* Si2Ge3C (Imm2), [010]–[100] shear strain: +1.5%: PBEsol+SOC density of states within about 0.2 eV of the Fermi level 0.044 states/eV per atom
* LiZrPtIn (F-43m): GGA-PBEsol (remark: without LO-TO splitting) top optical phonon 374 cm⁻¹